{"compound": "AlInSc2C", "space_group": "P4/mmm", "system": "gallium dopant on an indium site, 1 in 6", "method": "PBEsol", "substitution energy [eV]": -0.19}
{"compound": "La2W3O12", "space_group": "C2/c", "system": "Sc substituting for La, 1 in 4", "method": "HSE06", "substitution energy [eV]": 1.57}
{"compound": "L12 Rh3V", "system": "zirconium dopant on a vanadium site, 1 in 8", "method": "vdW-DF-cx", "remark": "doubtful: it includes the strain energy of another functional's geometry", "substitution energy [eV]": -1.10}
{"compound": "Ga5In3Se6S2", "space_group": "Pm", "system": "silicon dopant on a gallium site (site 4 of 5), 1 in 10", "method": "r2SCAN+D3(BJ)", "remark": "doubtful", "substitution energy [eV]": 1.90}
{"compound": "Ni6CaAs4", "space_group": "P-6m2", "system": "copper dopant on a nickel site (11-fold site), 1 in 18", "method": "r2SCAN", "substitution energy [eV]": 0.55}
{"compound": "Ca2ZrO4", "space_group": "Pbam", "system": "P substituting for O (5-fold site), 1 in 16", "method": "BEEF-vdW", "substitution energy [eV]": 7.61}
{"compound": "Ag6Cu", "space_group": "I4/mmm", "system": "Au substituting for Ag (site 1 of 3), 1 in 30", "method": "SOGGA11", "substitution energy [eV]": -0.17}
{"compound": "In2BiSbTe4", "space_group": "P2/m", "system": "I substituting for Te (next to 2 Bi, 3 In and 1 Sb), 1 in 16", "method": "r2SCAN", "remark": "doubtful: the cells may differ in a second way, such as a distortion that only some of them made, so their differences needn't come from the stated change", "substitution energy [eV]": 0.21}
{"compound": "PdIn", "space_group": "Pm-3m", "system": "As substituting for In, 1 in 16", "method": "SevenNet-0 (machine-learned potential)", "substitution energy [eV]": 0.88}
{"compound": "Ag2BiInS4", "space_group": "Pmn21", "system": "Hg substituting for In, 1 in 4", "method": "r2SCAN", "substitution energy [eV]": 2.21}
{"compound": "InScS3", "space_group": "Cc", "system": "chlorine dopant on a sulfur site (next to 2 In and 1 Sc), 1 in 18", "method": "GAM", "remark": "doubtful: it includes the strain energy of another functional's geometry", "substitution energy [eV]": 0.27}
{"compound": "HfZrGe2As2", "space_group": "P4mm", "system": "Si substituting for As (5-fold site), 1 in 8", "method": "r2SCAN", "substitution energy [eV]": 1.57}
{"compound": "Ta2CrC3", "space_group": "P-3m1", "system": "Nb substituting for Cr, 1 in 8", "method": "SevenNet-0 (machine-learned potential)", "substitution energy [eV]": -0.99}
{"compound": "stibnite Sb2S3", "space_group": "Pnma", "system": "As substituting for S (3-fold site), 1 in 24", "method": "r2SCAN+D3(BJ)", "substitution energy [eV]": 1.79}
{"compound": "Ga8As3Sb5", "space_group": "Amm2", "system": "selenium dopant on an antimony site (site 3 of 4), 1 in 10", "method": "r2SCAN+D3(BJ)", "remark": "doubtful", "substitution energy [eV]": -0.06}
{"compound": "zinc-blende ZnSe", "space_group": "F-43m", "system": "Ir substituting for Zn, 1 in 16", "method": "LDA", "remark": "doubtful: it includes the strain energy of another functional's geometry", "substitution energy [eV]": 4.32}
{"compound": "SnGe2Si5", "space_group": "I-42m", "system": "aluminum dopant on a silicon site (next to 4 Si), 1 in 25", "method": "PBEsol", "substitution energy [eV]": 0.82}
{"compound": "Fe9Nb2La", "space_group": "C2/m", "system": "tantalum dopant on a niobium site, 1 in 6", "method": "MACE-MPA-0 (machine-learned potential)", "substitution energy [eV]": -0.18}
{"compound": "Co3V", "space_group": "Pm-3m", "system": "bismuth dopant on a vanadium site, 1 in 8", "method": "HSE06", "substitution energy [eV]": 2.51}
{"compound": "4H-Ge", "system": "lithium on a lattice site (site 1 of 2), 1 in 32", "method": "PET-MAD-S 1.6 (machine-learned potential)", "substitution energy [eV]": 1.29}
{"compound": "NaHS", "space_group": "R3m", "system": "tellurium dopant on a sulfur site, 1 in 12", "method": "vdW-DF-C09", "remark": "doubtful: it includes the strain energy of another functional's geometry", "substitution energy [eV]": 1.51}
{"compound": "benitoite-type BaSi4O9", "system": "lead dopant on a silicon site (4-fold site), 1 in 8", "method": "SevenNet-0 (machine-learned potential)", "substitution energy [eV]": 7.17}
{"compound": "Pd2Si", "space_group": "P31m", "system": "scandium dopant on a palladium site (4-fold site), 1 in 18", "method": "HSE06", "remark": "doubtful: it includes the strain energy of another functional's geometry", "substitution energy [eV]": 0.93}
{"compound": "AlB2-type HfB2", "space_group": "P6/mmm", "system": "titanium dopant on a hafnium site, 1 in 8", "method": "HSE06", "substitution energy [eV]": 0.06}